[DFT (r2SCAN)] monoclinic Cu1 O6 Pd1 Te1 [C2/c]: magnetic moment = 0.00 μB/atom